Crystal, Space group, Functional, Remark, Energy of mixing from Sc3InGaN5 and Lu3InGaN5 in the Imm2 structure [meV/atom]
orthorhombic GaInLu2N5Sc, Imm2, PBEsol, doubtful: the cell and its end members may not have kept one structure, 7.202